Calculated properties

Q: What does PBEsol+D3(BJ) give for the point defect $\mathrm{In_{Al}}$ in triclinic AlCa$_{2}$GeP (space group P-1) (1/6 substitution) (remark: doubtful: it includes the strain energy of another functional's geometry)?
A: The energy of substitution is 0.60 eV.

Task: estimate the MACE-MPA-0 (machine-learned potential) result for the point defect $\mathrm{Cd_{Sb}}$ in rhombohedral SnSbAs$_{2}$ (space group R3m) (1/7 substitution) (remark: doubtful: it includes the strain energy of another functional's geometry).
Answer: energy of substitution 0.34 eV

Q: What does rev-vdW-DF2 give for the point defect $\mathrm{Ru_{Ta}}$ (10-fold site) in orthorhombic Ta$_{2}$Si (space group Pnma) (1/16 substitution)?
A: The energy of substitution is 0.57 eV.

Q: What does TM give for V substituting for La in rhombohedral LaAlO3 (space group R-3c) (1 in 8) (remark: doubtful: it includes the strain energy of another functional's geometry)?
A: The energy of substitution is 5.54 eV.

Task: estimate the PBEsol result for the point defect $\mathrm{Sb_{P}}$ (next to 3 Al and 1 In) in trigonal AlIn$_{5}$P$_{2}$As$_{4}$ (space group P3m1) (1/8 substitution).
Answer: energy of substitution 0.37 eV

Q: What does LDA give for the point defect $\mathrm{P_{Se}}$ (site 1 of 2) in monoclinic Hg$_{3}$Tl$_{2}$Se$_{4}$ (space group C2/c) (1/16 substitution) (remark: doubtful: it includes the strain energy of another functional's geometry)?
A: The energy of substitution is 1.29 eV.

Task: estimate the AM05 result for the point defect $\mathrm{Cs_{Ba}}$ in rhombohedral Cr$_{2}$Ba$_{3}$S$_{6}$ (space group R-3c) (1/12 substitution) (remark: not the ground state; doubtful: it includes the strain energy of another functional's geometry).
Answer: energy of substitution 2.49 eV

Task: estimate the HSE06 result for Sb substituting for Sn (next to 3 Ge and 1 Si) in Si2GeSn (space group P3m1) (1 in 12) (remark: doubtful: it includes the strain energy of another functional's geometry).
Answer: energy of substitution 0.61 eV

Task: estimate the r²SCAN result for the point defect $\mathrm{Zr_{Bi}}$ in monoclinic BiTl$_{2}$YS$_{4}$ (space group P2/m) (1/4 substitution).
Answer: energy of substitution -3.03 eV

Q: What does PBEsol give for Te substituting for Br in H6AlO4Br (space group C2/c) (1 in 4)?
A: The energy of substitution is 3.24 eV.

Task: estimate the HSE06 result for the point defect $\mathrm{As_{O}}$ (site 1 of 5) in orthorhombic MgBaTe$_{2}$O$_{7}$ (space group Ama2) (1/28 substitution).
Answer: energy of substitution 4.49 eV

Task: estimate the PET-OMat-S (machine-learned potential) result for Mn substituting for Fe in FeIr2Pt (space group I-4m2) (1 in 8).
Answer: energy of substitution -0.41 eV

Task: estimate the HSE06 result for the point defect $\mathrm{S_{P}}$ (8-fold site) in orthorhombic Pd$_{4}$Zr$_{3}$P$_{4}$ (space group Immm) (1/12 substitution).
Answer: energy of substitution 0.29 eV

Task: estimate the HSE06 result for the point defect $\mathrm{Ti_{Cr}}$ (8-fold site) in trigonal VCr$_{4}$Te$_{8}$ (space group P-3m1) (1/8 substitution).
Answer: energy of substitution -1.22 eV

Task: estimate the rVV10 result for Se substituting for S in LuSBr (space group Pmmn) (1 in 8).
Answer: energy of substitution 0.76 eV

Task: estimate the PBEsol result for the point defect $\mathrm{Nb_{Ti}}$ in cubic Mn$_{4}$MoTi (space group F-43m) (1/4 substitution).
Answer: energy of substitution 0.35 eV

Q: What does HSE06 give for the point defect $\mathrm{Cd_{Al}}$ in monoclinic Al$_{2}$Sr$_{3}$Si$_{2}$ (space group C2/m) (1/10 substitution)?
A: The energy of substitution is 0.31 eV.

Q: What does HSE06 give for the point defect $\mathrm{Si_{Ge}}$ (site 2 of 2) in monoclinic HfGe$_{3}$O$_{8}$ (space group P2/m) (1/12 substitution) (remark: doubtful: two programs disagree under PBEsol)?
A: The energy of substitution is -2.67 eV.

Task: estimate the optPBE-vdW result for the point defect $\mathrm{K_{La}}$ in cubic InCu$_{4}$La (space group F-43m) (1/4 substitution).
Answer: energy of substitution 2.27 eV

Q: What does r2SCAN+SOC give for the point defect $\mathrm{Ag_{In}}$ in cubic In$_{6}$Zr (space group Fm-3m) (1/24 substitution) (remark: doubtful: it includes the strain energy of another functional's geometry)?
A: The energy of substitution is -0.30 eV.

Q: What does vdW-DF3-opt2 give for S substituting for Se in CuAlSeTe (space group I212121) (1 in 8) (remark: doubtful: it includes the strain energy of another functional's geometry)?
A: The energy of substitution is -0.47 eV.

Q: What does PBEsol give for the point defect $\mathrm{Nb_{Ta}}$ (site 1 of 2) in hexagonal PbTa$_{3}$S$_{6}$ (space group P6$_{3}$/mcm) (1/12 substitution)?
A: The energy of substitution is -0.13 eV.

Q: What does HSE06 give for the point defect $\mathrm{P_{Sn}}$ (next to 2 Ge and 2 Si) in triclinic Sn$_{2}$GeSi$_{9}$ (space group P1) (1/4 substitution) (remark: doubtful)?
A: The energy of substitution is 0.15 eV.

Task: estimate the PBEsol result for the point defect $\mathrm{W_{Ta}}$ in trigonal Ta$_{2}$HfK$_{3}$O$_{9}$ (space group P-3m1) (1/6 substitution).
Answer: energy of substitution 0.39 eV

Task: estimate the rev-vdW-DF2 result for the point defect $\mathrm{Hf_{Ta}}$ (next to 4 As and 2 P) in triclinic Nb$_{3}$Ta$_{3}$AsP$_{5}$ (space group P1) (1/12 substitution) (remark: doubtful: it includes the strain energy of another functional's geometry).
Answer: energy of substitution -0.48 eV

Task: estimate the HSE06 result for the point defect $\mathrm{Ag_{Pd}}$ in cubic Cu$_{7}$Pd (space group Fm-3m) (1/4 substitution) (remark: doubtful: it includes the strain energy of another functional's geometry).
Answer: energy of substitution 1.07 eV

Task: estimate the PBEsol result for the point defect $\mathrm{Ni_{Co}}$ in hexagonal CoTiSi (space group P-62m) (1/9 substitution).
Answer: energy of substitution -0.03 eV

Q: What does HSE06 give for Rh substituting for Sn in Cu2ZnSnSe4 (space group I-42m) (1 in 4) (remark: doubtful: it includes the strain energy of another functional's geometry)?
A: The energy of substitution is 1.87 eV.

Task: estimate the PET-OMAD-S (machine-learned potential) result for Mg substituting for Bi in PtPdAuBi (space group F-43m) (1 in 8).
Answer: energy of substitution -1.21 eV

Task: estimate the r2SCAN+rVV10 result for Pb substituting for Pt in Pt (space group Fm-3m) (1 in 27) (remark: doubtful).
Answer: energy of substitution 0.00 eV

Task: estimate the HSE06 result for Pd substituting for Pt (next to 5 Al and 7 Pt) in Pt5Al3 (space group Pbam) (1 in 20).
Answer: energy of substitution 0.01 eV

Task: estimate the HSE06 result for the point defect $\mathrm{Bi_{Sn}}$ (site 1 of 2) in monoclinic Sn$_{6}$AsTe$_{3}$S$_{2}$ (space group C2/m) (1/18 substitution) (remark: doubtful: it includes the strain energy of another functional's geometry).
Answer: energy of substitution 0.01 eV